{"formula": "amorphous In-Zn oxide (In:Zn = 2:1)", "case": "Zn atom (bonded to 4 O; 3.97 Å from the defect) at an O vacancy holding one H (charge +1; as H on metal; the missing O was bonded to 3 In; nearest metals In at 2.0 Å, In at 2.3 Å, In at 2.4 Å, In at 3.1 Å and In at 3.2 Å)", "xc": "r2SCAN", "remark": "not checked against measurements; a learned potential made the glass; the structure isn't a minimum in HSE06; without the cell's charged background, about 0.2 eV higher per unit of positive charge; with the core hole its sign may differ", "ΔEB(Zn 1s, initial state) with respect to the pristine-film Zn average [eV]": -0.11, "defect-induced initial-state shift in the Zn 1s binding energy of the same atom [eV]": 0.01}
{"formula": "amorphous gallium zinc oxide with an atomic Ga:Zn ratio of 1:2", "case": "Zn atom (bonded to 4 O; 3.67 Å from the defect) at an O vacancy holding one H (charge -1; as H on metal; the missing O was bonded to 3 Ga; nearest metals Ga at 1.5 Å, Ga at 1.9 Å, Ga at 2.0 Å, Zn at 2.5 Å and Zn at 3.4 Å)", "xc": "r2SCAN", "remark": "not checked against measurements; a learned potential made the glass; it may ionize in a larger cell; metals trap two of the electrons, and in HSE06 such forms are almost never as stable as charge +1; without the cell's charged background, about 0.2 eV higher per unit of positive charge; with the core hole its sign may differ", "ΔEB(Zn 1s, initial state) with respect to the pristine-film Zn average [eV]": -0.26, "defect-induced initial-state shift in the Zn 1s binding energy of the same atom [eV]": 0.08}
{"formula": "amorphous gallium zinc oxide with an atomic Ga:Zn ratio of 1:1", "case": "Zn atom (bonded to 4 O; 2.70 Å from the defect) at interstitial H (charge +1; as a hydroxyl; nearest metals Zn at 2.2 Å, Zn at 2.5 Å, Ga at 2.7 Å, Zn at 2.7 Å and Ga at 2.8 Å)", "xc": "r2SCAN", "remark": "not checked against measurements; a learned potential made the glass; includes a lasting rearrangement of the glass; without the cell's charged background, about 0.2 eV higher per unit of positive charge; with the core hole its sign may differ", "ΔEB(Zn 1s, initial state) with respect to the pristine-film Zn average [eV]": 0.06, "defect-induced initial-state shift in the Zn 1s binding energy of the same atom [eV]": 0.21}
{"formula": "amorphous gallium zinc oxide with an atomic Ga:Zn ratio of 1:5", "case": "Zn atom (bonded to 4 O; 3.43 Å from the defect) at interstitial H (charge +1; as a hydroxyl; nearest metals Zn at 2.4 Å, Ga at 2.5 Å, Zn at 2.6 Å, Ga at 2.6 Å and Zn at 2.8 Å)", "xc": "r2SCAN", "remark": "not checked against measurements; a learned potential made the glass; without the cell's charged background, about 0.2 eV higher per unit of positive charge; with the core hole its sign may differ", "ΔEB(Zn 1s, initial state) with respect to the pristine-film Zn average [eV]": 0.24, "defect-induced initial-state shift in the Zn 1s binding energy of the same atom [eV]": 0.09}
{"formula": "In-Ga-Zn oxide (amorphous, 1:1:2 metal atomic ratio)", "case": "Zn atom (bonded to 5 O; 3.27 Å from the defect) at an O vacancy with one H 3.1 Å away (charge -1; as H on metal; the missing O was bonded to 2 Ga and 1 Zn; the metals nearest to the vacant site are In at 1.8 Å, Zn at 2.1 Å, Ga at 2.7 Å, In at 3.0 Å and Ga at 3.1 Å)", "xc": "r2SCAN", "remark": "not checked against measurements; a learned potential made the glass; it may ionize in a larger cell; metals trap two of the electrons, and in HSE06 such forms are almost never as stable as charge +1; without the cell's charged background, about 0.2 eV higher per unit of positive charge; with the core hole its sign may differ", "ΔEB(Zn 1s, initial state) with respect to the pristine-film Zn average [eV]": -0.12, "defect-induced initial-state shift in the Zn 1s binding energy of the same atom [eV]": 0.11}
{"formula": "amorphous In-Zn oxide (In:Zn = 1:5)", "case": "Zn atom (bonded to 4 O; 3.56 Å from the defect) at an O vacancy holding one H (charge -1; as H on metal; the missing O was bonded to 1 In and 3 Zn; nearest metals Zn at 1.6 Å, Zn at 1.9 Å, In at 2.1 Å, Zn at 2.5 Å and Zn at 3.1 Å)", "xc": "r2SCAN", "remark": "not checked against measurements; a learned potential made the glass; it may ionize in a larger cell; metals trap two of the electrons, and in HSE06 such forms are almost never as stable as charge +1; without the cell's charged background, about 0.2 eV higher per unit of positive charge; with the core hole its sign may differ", "ΔEB(Zn 1s, initial state) with respect to the pristine-film Zn average [eV]": -0.31, "defect-induced initial-state shift in the Zn 1s binding energy of the same atom [eV]": -0.04}
{"formula": "amorphous In-Ga-Zn oxide (In:Ga:Zn = 5:1:6)", "case": "Zn atom (bonded to 3 O; to 4 O without the defect; 1.95 Å from the defect) at an O vacancy (charge 0; the missing O was bonded to 1 In and 3 Zn; nearest metals In at 1.8 Å, Zn at 1.9 Å, Zn at 2.1 Å, Zn at 2.7 Å and Zn at 3.7 Å)", "xc": "r2SCAN", "remark": "not checked against measurements; a learned potential made the glass; with the core hole its sign may differ", "ΔEB(Zn 1s, initial state) with respect to the pristine-film Zn average [eV]": 0.79, "defect-induced initial-state shift in the Zn 1s binding energy of the same atom [eV]": 0.83}
{"formula": "amorphous gallium zinc oxide with an atomic Ga:Zn ratio of 2:1", "case": "Zn atom (bonded to 4 O; 2.82 Å from the defect) at interstitial H (charge -1; as a hydroxyl; nearest metals Ga at 2.4 Å, Zn at 2.5 Å, Ga at 2.7 Å, Zn at 2.8 Å and Ga at 2.9 Å)", "xc": "r2SCAN", "remark": "not checked against measurements; a learned potential made the glass; metals trap two of the electrons; includes a lasting rearrangement of the glass; without the cell's charged background, about 0.2 eV higher per unit of positive charge; with the core hole its sign may differ", "ΔEB(Zn 1s, initial state) with respect to the pristine-film Zn average [eV]": 0.19, "defect-induced initial-state shift in the Zn 1s binding energy of the same atom [eV]": 0.34}
{"formula": "In-Ga-Zn oxide (amorphous, 1:3:2 metal atomic ratio)", "case": "Zn atom (bonded to 4 O; 3.23 Å from the defect) at an O vacancy (charge 0; the missing O was bonded to 2 In and 2 Zn; nearest metals Zn at 1.4 Å, In at 1.8 Å, Zn at 2.3 Å, In at 3.1 Å and Zn at 3.2 Å)", "xc": "r2SCAN", "remark": "not checked against measurements; a learned potential made the glass; with the core hole its sign may differ", "ΔEB(Zn 1s, initial state) with respect to the pristine-film Zn average [eV]": 0.32, "defect-induced initial-state shift in the Zn 1s binding energy of the same atom [eV]": -0.11}
{"formula": "amorphous In-Ga-Zn oxide (In:Ga:Zn = 2:1:3)", "case": "Zn atom (bonded to 4 O; 3.19 Å from the defect) at interstitial H (charge +1; as a hydroxyl; nearest metals Zn at 2.2 Å, Zn at 2.4 Å, Zn at 2.4 Å, Zn at 2.5 Å and Zn at 3.2 Å)", "xc": "r2SCAN", "remark": "not checked against measurements; a learned potential made the glass; includes a lasting rearrangement of the glass; without the cell's charged background, about 0.2 eV higher per unit of positive charge; with the core hole its sign may differ", "ΔEB(Zn 1s, initial state) with respect to the pristine-film Zn average [eV]": -0.26, "defect-induced initial-state shift in the Zn 1s binding energy of the same atom [eV]": 0.10}